V6WMn2 [C2/m]
functional: r2SCAN meta-GGA
N_3d(E_F) of V in states/(eV·V atom): 0.78
N_5d(E_F) of W in states/(eV·W atom): 0.36
N_3d(E_F) of Mn in states/(eV·Mn atom): 0.33